DFT results

aqueous oxidation of the Si-Si bond of SiH2(NH2)-SiH3 (a cluster model of silicon-rich nitride) by peracetic acid, 3 further explicit waters, etchant at 1 mol/L, multistep oxidation | r2SCAN-D4/SMD//B3LYP-D4 (remark: this method missed its lab check) | ΔG_IM relative to the sum of the isolated reactants (adduct intermediate, T = 25 °C) -19.8 kJ/mol | Gibbs free energy of TS2 relative to separated reactants (formation of 2 Si–O bonds, Si–Si and O–O cleavage, 25 °C) -17.0 kJ/mol | free energy of the product complex with respect to the isolated reactants at 25 °C -539.3 kJ/mol
amorphous In-Ga-Zn oxide (In:Ga:Zn = 1:3:6), O atom (bonded to 1 Ga and 2 Zn; to 1 Ga and 3 Zn without the defect; 3.93 Å from the defect) at an O vacancy with one H 2.3 Å away (charge -1; as H on metal; the missing O was bonded to 1 Ga and 3 Zn; the metals nearest to the vacant site are Ga at 1.5 Å, Zn at 1.7 Å, Zn at 1.7 Å, Zn at 2.6 Å and In at 3.4 Å) | r2SCAN (remark: not checked against measurements; a learned potential made the glass; metals trap two of the electrons, and in HSE06 such forms are almost never as stable as charge +1; without the cell's charged background, about 0.2 eV higher per unit of positive charge; with the core hole its sign may differ) | initial-state O 1s core-level binding energy shift relative to the O average in the defect-free film 0.17 eV | O 1s binding energy shift in the initial-state approximation, relative to the same atom without the defect -0.29 eV
amorphous oxide of In and Ga in the atomic ratio 2:1, O atom (neighbours Ga at 1.89 Å (which has 4 O), Ga at 1.89 Å (4 O), In at 2.27 Å (5 O), In at 2.47 Å (6 O)), defect-free, quenched sample 1, 1 eV broadening, energy scale calibrated to ZnO's measured peak | r2SCAN with half a core hole (remark: not checked against measurements; a learned potential made the glass) | X-ray absorption cross-section σ at O K-edge peak 1 of 3 1.27 Mb | O K-edge XAS peak cross-section (peak 2 of 3) 1.30 Mb | O K-edge XAS peak height (absolute cross section, 3rd of 3 peaks) 0.36 Mb
Br/Ge(100) at a coverage of 4.7 nm⁻² (substrate initially bare with p(2×2) buckled dimers), recoil ejection of Br from the surface, kick along the outward normal to the Br atom, which has 1 Br-Ge bond to the surface and is outermost, 1.28 nm² cell at 0 K, one trajectory after a recoil of 3.774 eV | r2SCAN molecular dynamics | force on bromine directed back towards the surface at 17.5 fs 2.08 eV/Å | force on bromine directed back towards the surface at 39.27 fs 1.78 eV/Å | force on bromine directed back towards the surface at 66.81 fs 1.30 eV/Å | force on bromine directed back towards the surface at 101.7 fs 0.55 eV/Å | force on bromine directed back towards the surface at 137.7 fs 0.27 eV/Å
wurtzite GaN with Zn on 4.17% of the cation sites and Sn on 4.17% of the cation sites, stress-free, one quasi-random Ga44Zn2Sn2N48 cell, uniform polarization reversal through the layered hexagonal structure | r2SCAN+rVV10 | cell volume per cation at the saddle point 22.54 Å^3 | saddle-point c/a ratio 1.426 | calculated E_g (at the transition state) 1.7 eV
monoclinic hafnia (space group P2_1/c, #14), C_O-V_O complex, on the O site with 3 Hf neighbours at a mean 2.08 Å and the O site with 3 Hf neighbours at a mean 2.08 Å, net spin 1 μB at charge +3 and 0 μB at charge +2, in a metastable form at charge +2 | DD-r2SCAN (remark: it has rearranged away from the named sites; one charge is never the lowest (negative U); the host also self-traps holes; such values missed their lab check) | vertical transition energy for radiative hole capture, initial charge state +2 2.09 eV | vertical valence-band-to-defect transition energy, initial charge +3 4.53 eV
pristine am-Al2O3 surface, C atom (in C2H3O2; bonded to 3 H and C) of reacted acetic acid (split into C2H3O2 (on Al) and H (on O)), coverage 0.90 per nm² | r2SCAN+rVV10 (remark: one small patch, and a learned potential made the glass; other products may be lower) | bond length d(C-H) 1.09 Å | C–C bond length 1.50 Å | height z (z = 0 at the top heavy atom of the adsorbate-free surface) 3.8 Å
atomic hydrogen incorporated interstitially just below the (100)-oriented Mo surface, 1.3 H atoms/nm², most stable site 2.15 to 4.3 Å deep | r2SCAN+rVV10 on rescaled rev-vdW-DF2 geometries (remark: the same calculation in rev-vdW-DF2 missed its lab check on pure metals) | relative energy (on-surface hydrogen taken as zero) 1.26 eV
O-precovered Ru(0001) (0.25 ML, hcp sites, 2×2), surface Ru atom (bonded to O and 9 Ru, and to Cl of the adsorbate; 1.1 Å below the adsorbate-free surface's top heavy atom; one of 4 alike) beside reacted SiMeCl3 (split into CH3ClSi (on O and Ru) and 2 × Cl (on Ru)), coverage 0.99 per nm² | RPBE ΔSCF on r2SCAN+rVV10 geometries (remark: its lab check passed, but had no case like this; other products may be lower) | binding energy of the Ru 3d5/2 photoemission line (zero at the Fermi level, calibrated using one measured line) 280.09 eV | Ru 3d5/2 core-level shift with respect to the substrate line 0.10 eV
one Se atom on free-standing monolayer h-BN with a four-atom hole (one N and its three neighbours), at its deepest site | rev-vdW-DF2 on r2SCAN+rVV10 geometries (remark: bonds of the sheet break open) | net spin moment 2 Bohr magnetons | max. antiparallel local moment (PAW sphere, absolute value) 0.16 Bohr magnetons | largest site-projected magnetic moment, absolute value within its PAW sphere 0.46 Bohr magnetons
TiSi2 (titanium disilicide) (space group Fddd, #70), randomly distributed substitutional Co on Ti sites, 11.9 per 100 lattice sites, or 36% of the Ti sites | PBEsol | typical Co–Co nearest-neighbor distance 3.41 Å | typical separation of Co from its nearest Ti neighbour 2.99 Å | typical separation of Co from its nearest Si neighbour 2.35 Å | typical Ti–Ti nearest-neighbor distance 3.09 Å | typical separation of Ti from its nearest Si neighbour 2.51 Å | typical Si–Si nearest-neighbor distance 2.48 Å
BPSG (Si28B6P4O75 model, Si:B:P = 14:3:2), reaction P=O + H2 → P(H)-OH of one molecule with one P=O bond, at one 1.45 Å bond picked as typical, with the attacked P bonded to O at 1.45, O at 1.56, O at 1.56 and O at 1.58 Å, and the double bond's O to 1 P, in the product | r2SCAN+rVV10 (remark: the glass is a bond-switching model) | d(P_attacked–O_double bond) 1.60 Å | P–H attack distance (target atom to the attacking atom of the molecule) 1.42 Å | distance between the attacking H of the molecule and the transferred H 2.96 Å | r(O···H), double-bond O to transferred H 0.97 Å